Compound  Symmetry  Functional  Lattice thermal conductivity along the a axis at 300 K from the Boltzmann transport equation with r2SCAN [W/(m K)]  b-axis lattice thermal conductivity at 300 K from the Boltzmann transport equation with r2SCAN [W/(m K)]  c-axis lattice thermal conductivity at 300 K from the Boltzmann transport equation with r2SCAN [W/(m K)]  Thermal-conductivity-weighted median phonon mean free path at 300 K from r2SCAN BTE calculations [nm]  Average LTC at 300 K excluding isotope scattering, from r2SCAN Boltzmann transport calculations [W/(m K)]  4-phonon to total scattering rate ratio for heat-carrying modes (phonon BTE, r2SCAN, 300 K) [%]
monoclinic CaTiGeO5  C2/c, monoclinic  r2SCAN meta-GGA  2.79  2.19  2.97  2.3  2.67  11.6
rhombohedral CdGaSbTe  R3m, rhombohedral  r2SCAN meta-GGA  7.96  7.96  6.20  60.9  7.52  19.2
cubic In3AlP4  P-43m, cubic  r2SCAN meta-GGA  37.91  37.91  37.91  422.3  38.17  17.4
monoclinic Mg6Se5S  C2/m, monoclinic  r2SCAN meta-GGA  5.43  4.98  5.31  48.1  5.20  9.9